[CCSD(T)//ωB97X-D3(BJ)] electron-impact dissociative attachment of SnF4(C2H4) gas forming SnF3(C2H4) and F⁻ (remark: not checked against measurements): thermochemical onset at 0 K = 1.31 eV
[ωB97M-V//ωB97X-D3(BJ)] the gas-phase dissociative ionization e⁻ + ScCl2(OtBu) → ScCl2 + OtBu⁺ (rearranged) + 2 e⁻ (remark: not checked against measurements; unsure, as CCSD(T) disagrees): thermochemical onset at 0 K = 10.94 eV
[PBE0-D3(BJ)//ωB97X-D3(BJ)] the gas-phase dissociative ionization e⁻ + PH(NEtMe)2 → P(NEtMe)2 + H⁺ + 2 e⁻ (remark: not checked against measurements): thermochemical onset at 0 K = 16.73 eV
[CCSD(T)//ωB97X-D3(BJ)] gas-phase dissociative electron attachment e⁻ + GeCl2(OiPr) → GeCl2 + OiPr⁻ (remark: not checked against measurements): thermochemical onset at 0 K = 0.05 eV
[CCSD(T)//ωB97X-D3(BJ)] gas-phase dissociative ionization e⁻ + SiF2(OtBu) → SiF(OtBu) + F⁺ + 2 e⁻ (remark: not checked against measurements): thermochemical onset at 0 K = 21.84 eV
[CCSD(T)//ωB97X-D3(BJ)] electron-induced dipolar dissociation of gaseous CuCl(PF3) into Cl⁻ and Cu(PF3)⁺ (remark: not checked against measurements): thermochemical onset at 0 K = 7.98 eV
[CCSD(T)//ωB97X-D3(BJ)] gas-phase dissociative ionization e⁻ + Te(NEtMe)2 → Te(NEtMe) + NEtMe⁺ (rearranged) + 2 e⁻ (remark: not checked against measurements): thermochemical onset at 0 K = 7.05 eV
[PBE0-D3(BJ)//ωB97X-D3(BJ)] the gas-phase ion-pair formation e⁻ + NiMe2(tmeda) → NiMe2⁻ + tmeda⁺ + e⁻, tmeda: tetramethylethylenediamine (remark: not checked against measurements): thermochemical onset at 0 K = 6.96 eV